Computed values

compound & space group & system & theory & remark & result \\
\hline
gaseous Ni(OH)(dmap)⁻ & - & doublet, anion of: (1-dimethylamino-2-propoxo)(hydroxo)nickel & ωB97X-D3(BJ) & - & shortest distance from the central nickel atom to a ligand oxygen atom 1.890 Å; longest center-to-ligand Ni–O distance 1.952 Å; nickel–nitrogen distance 2.166 Å; smallest nitrogen–nickel–oxygen angle 84 degrees; largest ∠N–Ni–O 108 degrees; O–Ni–O angle 167 degrees \\
P21/c HfO$_{2}$ with Se substituting for 3.12% of the anions & - & Hf$_{32}$O$_{62}$Se$_{2}$ supercell, cell shape and volume relaxed to zero stress & r2SCAN+rVV10 & - & mean static k value at fixed strain 19.0; minimum principal static dielectric constant (clamped, constant strain) 15.7; intermediate principal value of the clamped static dielectric tensor 19.4; highest principal static relative permittivity at constant strain 21.9 \\
regular Si-N bond near the nitrided SiO$_{2}$/4H-SiC interface on the polar faces & - & 1.6 Å into the amorphous SiO2 from interface 1, the Si face, (0001), of 4H-SiC against nitrided SiO2, total charge 0, reaction: Si-N + H2O → Si-OH + H-N & RPBE & one path at one site in one model; may include a change elsewhere in the stack; not checked against measurements & ΔE‡ (forward) 1.52 eV; reverse energy barrier 0.89 eV; total-energy change from initial to final state 0.63 eV \\
amorphous In-Ga-Zn oxide (In:Ga:Zn = 1:1:2) & - & O atom (bonded to 1 In, 1 Ga and 2 Zn; 3.74 Å from the defect) at an O vacancy (charge +2; the missing O was bonded to 2 In and 2 Zn; nearest metals Zn at 1.8 Å, In at 2.3 Å, In at 2.3 Å, Zn at 2.8 Å and Ga at 3.3 Å) & r2SCAN meta-GGA & not checked against measurements; a learned potential made the glass; without the cell's charged background, about 0.2 eV higher per unit of positive charge; with the core hole its sign may differ & O 1s binding energy shift without final-state effects, relative to the O average in the defect-free film 0.20 eV; O 1s BE shift (initial state only, same atom, defective minus pristine) -0.03 eV \\
a 6-layer stack of WSe2 in AbA BcB AbA BcB CaC AbA stacking & - & sites lettered from the bottom, anions in capitals & r2SCAN+rVV10 & not checked against measurements & valence-band maximum (VBM) at Γ vs. vacuum above the slab -5.139 eV; layer-projected weight of the valence band maximum (VBM) on layer 1 from the bottom 1 %; layer-projected weight of the valence band maximum (VBM) on layer 2 from the bottom 4 %; layer-projected weight of the valence band maximum (VBM) on layer 3 from the bottom 12 %; layer-projected weight of the valence band maximum (VBM) on layer 4 from the bottom 29 %; layer-projected weight of the valence band maximum (VBM) on layer 5 from the bottom 40 % \\
F-43m AlP with [Zn_Al] = 1.5×10²¹ cm⁻³ (6.25% of Al sites) & - & neutral dopants arranged periodically, fixed undoped r2SCAN cell, without spin-orbit interaction & HSE06 on r2SCAN geometries & not checked against measurements & valence band maximum relative to the Fermi level 0.186 eV; depth of the Fermi level below the CBM 2.395 eV \\
stibnite Sb2S3 & Pnma & W on Sb's site, on the 4c site with 5 S neighbours at a mean 2.70 Å & r2SCAN+rVV10 & - & nearest-neighbour distance d$_{NN}$ of W (neighbour: S), charge +3 2.27 Å; displacement of W from the lattice site in charge state +3 0.38 Å; nearest-neighbour distance d$_{NN}$ of W (neighbour: S), charge +2 2.37 Å; displacement of W from the lattice site in charge state +2 0.31 Å; nearest-neighbour distance d$_{NN}$ of W (neighbour: S), charge +1 2.40 Å; displacement of W from the lattice site in charge state +1 0.28 Å \\
AbbA BccB → AbbA CaaC sliding transition in GaSe-type Ga$_{2}$SSe bilayers with S faces at the interface (Se-Ga-Ga-S below, S-Ga-Ga-Se above) & - & registry given bottom first, anions in caps & r2SCAN+rVV10 & not checked against measurements & formation energy of a shear domain wall within the FK model 0.740 eV/nm; formation energy of a tensile domain wall within the FK model 1.206 eV/nm; domain wall (DW) width (tensile type, Frenkel-Kontorova estimate) 6.87 nm \\
amorphous InGaZnO$_{4}$ surface at a coverage of 6.9 OH per nm² & - & N atom (in C8H19N2Ta; bonded to C and Ta) of the adsorbed product of the step O-H* + O-Ta(NtBu)(NEt2)2* → (O)2Ta(NtBu)(NEt2)* + HNEt2 (earlier: Ta(NtBu)(NEt2)3 binds at O-H and loses NEt2 as HNEt2), surface coverage 0.86 nm⁻² & r2SCAN+rVV10 & one small patch, and a learned potential made the glass; the surface is metastable, as it has a lower form; the product may have lower forms & N–C bond length 1.43 Å; N–Ta bond length 1.78 Å; height relative to the topmost heavy atom of the surface before adsorption 2.1 Å \\
amorphous ternary oxide containing indium and zinc in a mole ratio of 2 to 1 & - & In atom (neighbours O at 2.12, 2.14, 2.15, 2.18, 2.22 and 2.37 Å; nearest metal Zn at 2.88 Å), quenched structure 4, no defects & r2SCAN meta-GGA & not checked against measurements; a learned potential made the glass & In 1s binding energy shift without final-state effects, relative to the In average in the defect-free film -0.19 eV \\
wurtzite-type Al$_{0.67}$Sc$_{0.33}$N(0001) capacitor with Ti-terminated TiN(111) electrodes at zero bias & - & 8 cation planes thick, ordered alloy with zigzag chains of the rarer cation, rock-salt TiN strained to fit the film, single domain, with 1/3 F added for each outermost cation at its top interface, at the top electrode & RPBE on r2SCAN+rVV10 geometries & the same calculation in r2SCAN+rVV10 missed its lab check; the electrode is strained by up to 5.6%; an interface reacted; a band edge is near the Fermi level in r2SCAN+rVV10, so carriers may spill into the film; includes any change in the interface's bonding & change in electron barrier height on polarisation reversal (pointing away from the electrode minus towards it) -0.93 eV \\
clean (0001) surface of ruthenium & - & band of the C-H stretch of CH3 bonded to N (the 2nd highest in wavenumber of 5 such; 4 modes per cell) at the reacting site after the step Hf(NMe2)4 → Hf(NMe2)3* + NMe2*, 1.0 nm² surface cell & r2SCAN+rVV10 & not checked against measurements; the product may have lower forms & out-of-plane IR intensity per cell 93 km/mol \\
hydroxylated ($\bar{1}$11)-oriented monoclinic HfO$_{2}$ surface with 2.3 × 10¹⁴ terminal and 2.3 × 10¹⁴ bridging OH per cm² & - & band of the skeletal bend at Mo bonded to five F and two O (mixed with the skeletal bend at Hf bonded to F and six O; the lower in wavenumber of 2 such; one mode per cell) at the reacting site after the step O-H* + MoF6 → O-MoF5* + HF, 1.3 nm² surface cell & rev-vdW-DF2 & not checked against measurements; other bonds also changed, which the equation doesn't show; the product may have lower forms; less sure, as it couples to atoms that were held & out-of-plane IR intensity per cell 0.9 km/mol \\
dissociation of SiCl$_{2}$I$_{2}$* into SiClI$_{2}$* and Cl* on the Si-terminated HfSi(210) surface (lattice parameters b < c < a) & - & - & rev-vdW-DF2 & this method missed its lab check; it probably has a faster way to split & E$_{TS}$ relative to the gas-phase reactant -2.17 eV \\
the reaction Rh(cod)* → Rh* + cod* on Rh(100) & - & cod: 1,5-cyclooctadiene & harmonic transition-state theory on r2SCAN+rVV10//rev-vdW-DF2 & the same calculation in rev-vdW-DF2 missed its lab check on barriers; the path may rise further; only an estimate, as no saddle converged & log10(k$_{1}$/s⁻¹), forward step, T = 200 °C -1.8; log10(k$_{1}$/s⁻¹), forward step, T = 300 °C 0.7; log10(k$_{1}$/s⁻¹), forward step, T = 400 °C 2.5; 300 °C reverse rate constant per site at unit coverages, log10(k/s⁻¹) 2.6 \\
HCHO* decomposition to HCO* and H* on the (111) face of iridium carrying 3.1 acetylacetonate groups per square nanometer & - & 1.61 nm² cell, acac: acetylacetonate & r2SCAN+rVV10//rev-vdW-DF2 & the same calculation in rev-vdW-DF2 missed its lab check on clean surfaces' barriers; the layer rearranges into a higher form than its reference, and a lower one may exist; the layer has a lower arrangement that the search missed; the search may have missed a lower arrangement of the layer; the saddle is mainly another motion than the bond's breaking & energy barrier for the surface reaction from the adsorbed initial state 0.08 eV \\
wurtzite OZn & - & $\mathrm{S_{O}}$–$\mathrm{Cu_{Zn}}$ center, q = 0, S = 1/2, approximate Cs symmetry & r2SCAN on HSE06 geometries & - & spin population summed over all Cu atoms 0.59 electrons; spin population summed over all O atoms 0.23 electrons; spin population summed over all S atoms 0.15 electrons; spin population summed over all Zn atoms 0.03 electrons \\
gaseous isoprene & - & name: 2-methyl-1,3-butadiene & binary-encounter-Bethe (BEB) theory on G0W0 levels//ωB97X-D3(BJ) & not checked against measurements & electron energy at the peak of the ionisation cross section 72 eV \\
C on O's site with added H near the interface of amorphous HfO2 on amorphous In2O3 & - & 2.3 Å into the amorphous In2O3 from interface 1 & r2SCAN meta-GGA & one site in one model; includes a wider rearrangement of the stack; not checked against measurements & detachment energy of hydrogen as a free atom, with the charge state staying at +4 1.82 eV \\
aqueous [Zr(C4H4O5)(OH)2(H2O)2] & - & pentagonal bipyramidal, singlet, ligand bound by 1 alcohol OH and 2 carboxyl O, protonated at coordinated alcohol O; ligand, in any protonation state: L-malate & B3LYP-D4/C-PCM with 12 explicit outer waters & - & mean length of the Zr–O bonds to the ligand's carboxyl donors 2.194 Å; d$_{mean}$(Zr–OH_alc) 2.277 Å; mean Zr–OH bond distance 2.024 Å; mean Zr–O(water) bond distance 2.298 Å; number of solute–outer water hydrogen bonds with the solute as donor 6; number of H-bonds accepted from outer-shell waters 6 \\
trimethylsilylated amorphous SiO$_{2}$ (2.1 OSi(CH3)3 nm⁻², 2.1 OH nm⁻²) & - & etch step (*O)3Si(OSi(CH3)3) + HF(g) + H2O(g) → (*O)2SiF(OSi(CH3)3) + *OH + H2O(g) (HF breaking the Si-O back bond, with H2O as the proton's relay), initial d(Si-O) = 1.59, 1.61, 1.65, 1.65 Å at the reacting Si, 1.61 Å bond broken, cell area 1.45 nm² & r2SCAN+rVV10 & one patch of a glass that a learned potential made; one site of one small amorphous model & ZPE contribution to E$_{coads}$ of both molecules before reaction 0.18 eV; zero-point energy correction to the reaction energy from separated reactants to separated products 0.09 eV \\
parallel bilayer GaS with AbbA BccB stacking & - & 1 GPa pressure applied perpendicular to the layers, first letter is the lowest site, anion sites in capitals & DFT-LDA & not checked against measurements & VBM relative to the vacuum level above -5.994 eV; conduction band minimum relative to the top vacuum level -4.139 eV \\
amorphous InGaZnO_x (In/Ga/Zn molar ratio 2/1/2) & - & O atom (bonded to 2 In and 2 Zn; to 2 In and 1 Zn without the defect; 3.86 Å from the defect) at interstitial H (charge +1; as a hydroxyl; nearest metals In at 2.6 Å, In at 2.7 Å, Ga at 2.7 Å, In at 2.8 Å and In at 3.0 Å) & r2SCAN meta-GGA & not checked against measurements; a learned potential made the glass; without the cell's charged background, about 0.2 eV higher per unit of positive charge; with the core hole its sign may differ & O 1s binding energy shift without final-state effects, relative to the O average in the defect-free film -0.08 eV; O 1s BE shift (initial state only, same atom, defective minus pristine) 0.40 eV \\
monoclinic BiSbTe$_{3}$ & P2/m & vanadium-for-Bi substitution, ordered phase of the alloy & HSE06 hybrid DFT & this charge state isn't settled & nearest-neighbour distance d$_{NN}$ of V (neighbour: Te), charge -1 2.88 Å; displacement of V from the lattice site in charge state -1 0.24 Å \\